gas-phase dissociation SiMeEt⁺ → SiEt⁺ + CH3 by ωB97M-V//ωB97X-D3(BJ) (remark: not checked against measurements) → ΔE_diss(0 K) 2.17 eV